LaNiSi3 (I4mm) / r²SCAN / energy cost of the most favourable interchange of two atoms of different species 0.90 eV